crystal; symmetry; system; functional; remark; classical capture barrier from the configuration-coordinate curves (electron capture at charge -3) [eV]; Marcus capture barrier (electron capture at charge -3) [eV]
monoclinic HfO2; P21/c; Hg on Hf's site, net spin 1 μB at charge -3 and 0 μB at charge -4, in a metastable form at charge -3; r2SCAN; "one charge is never the lowest (negative U); it has rearranged away from the named sites; such barriers missed their lab check, and real ones can be far lower"; 0.00; 0.01